Simulation summary

r2SCAN run on SrPd2Ge2 [I4/mmm, no. 139], at the lattice parameters of CaPd2Ge2 finished: mean NN distance = 2.652 angstrom, mean distance d_avg of the 16 nearest atoms from the Sr site = 3.312 angstrom
PBEsol run on hcp Mg, (0001) biaxial strain, ε_∥ = +3%, ε_⊥ = 0 finished: mean NN distance = 3.191 angstrom, d_min(Mg–first shell) = 3.191 angstrom, longest Mg bond length in the first coordination shell = 3.277 angstrom